Computed values

Formula  Space group  System  Theory  Remark  Result  experiment
LiZnSbO4  I-4  -  AM05  -  lowest optical phonon at the zone centre (negative if imaginary) 138.5 cm⁻¹  -
Ga2Cu2La  #139  -  HSE06  -  formation energy -0.49 eV/atom  -
SnTeHBr  R3m  -  r2SCAN+D3(BJ)-ATM+SOC  -  volume 23.4 Å³/atom  -
LaLuSeS  Cm  -  PBEsol  -  density of states within about 0.4 eV of the Fermi level 0.450 states/eV per atom; highest zone-centre vibration of the computed cell 293.7 cm⁻¹  -
Cs2TaBiO6  Fm-3m  -  r2SCAN  -  formation energy -1.88 eV/atom  -
Pt8Co  #139  ε_biax = -0.75% in the (001) plane  PBEsol  without LO-TO splitting  highest zone-center phonon frequency 190 cm-1  -
rock salt magnesium selenide  #225  +2.4% [001] uniaxial strain  DD-r2SCANH  -  calculated smallest direct gap 4.041 eV  unstrained MgSe (zinc blende, F-43m): band gap 4.05 eV (300 K)
hexagonal magnesium diboride  -  ε = +3% along [11-20], all other strain components zero  PBEsol  -  density of states within about 0.2 eV of the Fermi level 0.239 states/eV per atom; mean Fermi velocity 8.338 10⁵ m/s; energy relative to the unstrained cell 11.19 meV/atom; uniaxial stress, positive in tension 12.09 GPa  -
ordered Sn0.25Si0.625Ge0.125  #6  -  r2SCAN  -  highest zone-centre vibration of the computed cell 460.8 cm⁻¹; energy of mixing from SnGe3 and SnSi3 in the R3m structure 8.929 meV/atom  -
AlGaCu2Se4  #82  shear strain of +1.8% between the [110] and [001] directions  r2SCAN  -  energy relative to the unstrained cell 0.961 meV/atom; shear stress 0.788 GPa  -
CoHfP  #187  -  MACE-MPA-0 (machine-learned potential)  -  bulk modulus 169 GPa  -
CaSbO2Cl  P21/m  +1% biaxial strain in the (001) plane  DD-r2SCANH+SOC  -  calculated band gap 5.51 eV  -
InCd2PN4  #31  in the Mg2InPN4 lattice  r2SCAN  without LO-TO splitting  highest zone-center phonon frequency 1039 cm-1  -
ordered Si0.5Sn0.25Ge0.25  #9  -2% [001] uniaxial strain  SevenNet-0 (machine-learned potential)  -  lowest optical phonon at the zone centre (negative if imaginary) 75.02 cm⁻¹  -
InAl5Ga2N8  #6  -  r2SCAN  -  formation energy -1.17 eV/atom  -
Ru2LaGeP  #107  -  BLYP  doubtful: it includes the strain energy of another functional's geometry  formation energy -0.76 eV/atom  -